Simulation summary

With r²SCAN on HSE06 geometries, we obtain for Sn at the Si position in β-Si3N4 (charge -1, spin 1/2, about Cs symmetry, nucleus: N with 3 Si at 1.74 to 1.77 Å, 3.03 Å from the atom with the most spin) (remark: this charge is never the stable one; in a test radical the isotropic part was over 25% off the all-electron value) an isotropic ¹⁴N hyperfine coupling a of 4.84 MHz and an axial ¹⁴N hyperfine coupling b (A∥ = a + 2b) of 1.32 MHz.